Calculated properties

Within r²SCAN, HfTaW2 (P3m1) is found to have an E_form of -0.1 eV per atom.

Within r²SCAN, InMoN2 (C2/m) (no spin) is found to have an E_form of -0.3 eV per atom.

Within r2SCAN+rVV10, SiSeF8 (No. 2) is found to have an E_form of -2.6 eV per atom.

MgMn3O4 (No. 186) was studied in r2SCAN+U, where its E_form equals -2.2 eV per atom.

Zn3HfPN5 (No. 59) was studied in r2SCAN+rVV10, where its E_form equals -0.5 eV per atom.

Within r2SCAN+rVV10, SrSn2 (No. 166) is found to have an E_form of -0.6 eV per atom.

MgGa2GeN4 (No. 31) was studied in r²SCAN, where its E_form equals -0.7 eV per atom.

Within r2SCAN+rVV10, CrZn3P4 (P-1) is found to have an E_form of -0.2 eV per atom.